Simulation summary

* Ba2SbTaO6 in R-3, at 6 GPa: GW (G0W0@PBEsol) theoretical electronic band gap 2.35 eV
* Ba2SrY3Ag3Ga3 in Imm2, no. 44: HSE12 theoretical electronic band gap 0.00 eV